{"compound": "reactant complex of the gas-phase ligand exchange Pt(MeCp)(CH3)3 + Al(CH3)3 → Pt(CH3)4 + Al(MeCp)(CH3)2", "system": "spin singlet", "method": "PW6B95-D3(BJ)//ωB97X-D3(BJ)", "remark": "not checked against measurements", "enthalpy at 298 K relative to the separated reactants [kJ/mol]": -25.0}
{"compound": "antimony–osmium neutral-atom pair in isolation", "system": "lowest state found, head-on (180° c.m. scattering), c.m. energies", "method": "scalar-relativistic CCSD(T)", "remark": "not checked against measurements; lacks spin-orbit coupling, which matters here", "distance of closest approach (at 1 eV) [Å]": 1.943, "distance of closest approach (at 3 eV) [Å]": 1.872, "distance of closest approach (at 10 eV) [Å]": 1.725, "distance of closest approach (at 30 eV) [Å]": 1.526, "distance of closest approach (at 100 eV) [Å]": 1.257, "distance of closest approach (at 300 eV) [Å]": 1.004}
{"compound": "bare, unpassivated (110) RuAl", "system": "surface Ru atom (bonded to H, 6 Al and 4 Ru, and to 2 Si of the adsorbate; 0.2 Å above the adsorbate-free surface's top heavy atom) beside reacted trisilylamine (split into H4NSi3 (on Al and Ru) and 5 × H (on Ru)), 1.00 nm⁻² coverage", "method": "r²SCAN ΔSCF on r²SCAN+rVV10 geometries", "remark": "its lab check passed, but had no case like this; its calibration, in a metal, may not carry over; other products may be lower", "core-level Ru 3d5/2 binding energy (from the Fermi level, calibrated to one measured line) [eV]": 279.22}
{"compound": "hydroxylated (1̄11) surface of monoclinic ZrO₂, bearing 4.5 bridging OH groups per square nanometre", "system": "reaction O-Zr(C5H5)(NMe2)2* + O3 → O-Zr(NMe2)2(C5H5O3)* (oxidant's insertion; following O-H* + ZrCp(NMe2)3 → O-Zr(C5H5)(NMe2)2* + HNMe2; the grafted Zr is bonded to two O of the surface), in-plane supercell area 1.33 nm²", "method": "HSE06-D3(BJ)//r²SCAN+rVV10", "remark": "not checked against measurements; a higher saddle may lie on the way; one determinant describes ozone poorly", "transition-state energy (relative to the separated reactants) [eV]": 0.33, "reverse barrier [eV]": 1.52}
{"compound": "SiF₃I adsorbed on the Si-terminated Mo₃Si(110) surface", "method": "rev-vdW-DF2", "remark": "this method missed its lab check", "adsorption energy (negative if bound) [eV]": -0.49, "formation energy (against HF(g), SiH4(g), HI(g) and H2(g)) [eV]": -4.92}
{"compound": "Si–H cleavage reaction of Si(OH)₂F-H with HF₂⁻ in water", "system": "with 3 extra explicit water molecules and 1 M etchant, via an associative route", "method": "ωB97M-V/C-PCM//B3LYP-D4", "remark": "this method missed its lab check", "Gibbs energy barrier at 25 °C (largest rise from the reactants or any minimum reached first) [kJ/mol]": 55.6, "log10 of the Eyring rate per bond in s⁻¹ (25 °C, 1 mol/L of etchant)": 3.1}
{"compound": "reaction of adsorbed Mo(NH₂)Cl₂ to form adsorbed Mo(HCl)(NH)Cl at the molybdenum/nitrogen-terminated (001) face of beta-phase Mo₂N", "method": "rev-vdW-DF2", "remark": "this method puts whole depositions too far uphill", "reaction energy (each species adsorbed separately) [eV]": 1.73}
{"compound": "gas-phase dissociation WCl5(SMe2) → WCl5 + Me2S", "method": "B2GP-PLYP-D3(BJ)//ωB97X-D3(BJ)", "remark": "not checked against measurements", "bond dissociation energy at 0 K [eV]": 1.13}
{"compound": "C", "space_group": "Fd-3m", "system": "intrinsic stacking fault on (111), under 2% compressive biaxial strain in the plane", "method": "r2SCAN meta-GGA", "expansion normal to the fault [Å]": 0.049}
{"compound": "MoOCl₄ adsorbed on the Si-terminated Mo₅Si₃(110) surface", "method": "detailed balance with unit sticking on RPBE//rev-vdW-DF2", "remark": "the same calculation in rev-vdW-DF2 missed its lab check on binding energies", "log10 of the desorption rate constant in s⁻¹ (200 °C)": 3.2, "log10 of the desorption rate constant in s⁻¹ (300 °C)": 5.8, "log10 of the desorption rate constant in s⁻¹ (400 °C)": 7.7}
{"compound": "Cu replacing one Ni atom in the topmost atomic layer of the Ni-terminated (100) surface of δ-Ni₂Si", "system": "cell edges b₀ < a₀ < c₀", "method": "r²SCAN+rVV10 on rescaled rev-vdW-DF2 geometries", "remark": "the same calculation in rev-vdW-DF2 missed its lab check on pure metals; the clean slab may be magnetic", "substitution energy (Cu taken from solid Cu, Ni returned to ferromagnetic solid Ni) [eV]": 0.10}
{"compound": "hydrogen-covered silicon (001) 2×1 surface", "system": "reaction H* + H* → H2(g) (recombinative desorption) at neighbouring atoms of two dimers in one row (Ge-H and Ge-H), in-plane supercell area 2.36 nm²", "method": "HSE06-D3(BJ)//r²SCAN+rVV10", "remark": "not checked against measurements", "reaction energy (to the separated products) [eV]": 1.77, "reaction energy (to the adsorbed products, before desorption) [eV]": 1.68, "desorption energy of the gaseous product [eV]": 0.09}
{"compound": "gaseous MoBr2(CO)3", "system": "name: dibromotricarbonylmolybdenum", "method": "PBE0-D3(BJ)//ωB97X-D3(BJ)", "remark": "a ground state's spin is unsure", "electronic energy of the triplet relative to the singlet [eV]": 0.08}
{"compound": "the aqueous cleavage of the Si-O bond of SiF2-O in the ring SiF2O(SiH2O) (a cluster model of strained SiO2) by acid hydrolysis with H3O⁺", "system": "3 further explicit waters, etchant at 1 mol/L, associative path", "method": "ωB97M-V/C-PCM//B3LYP-D4", "remark": "this method missed its lab check; rough, as its top isn't a saddle; probably too high, as the hydronium must stay beside the bond", "Gibbs energy barrier at 25 °C (largest rise from the reactants or any minimum reached first) [kJ/mol]": 38.8, "log10 of the Eyring rate per bond in s⁻¹ (25 °C, 1 mol/L of etchant)": 6.0}
{"compound": "rock salt Al0.67Sc0.33N with Be on 2.08% of the cation sites and O on 2.08% of the anion sites", "system": "stress-free, one quasi-random Al31Sc16BeN47O cell", "method": "GGA-PBEsol", "remark": "the same calculation in HSE06 missed its lab check", "theoretical band gap (counting any defect levels) [eV]": 1.31}
{"compound": "InP (space group F-43m) doped with 3.1×10²⁰ cm⁻³ Se occupying 1.56% of the P sublattice", "system": "ordered neutral dopants, r2SCAN+rVV10 lattice parameters of the pristine host, spin-orbit coupling neglected", "method": "LAK on r²SCAN geometries", "remark": "not checked against measurements", "number of free electrons per dopant": 1}